Computed values

Formula, Space group, Method, E_f [eV/atom]
Ca3Mg4Sc, P4/mmm, r²SCAN+D3(BJ), -0.06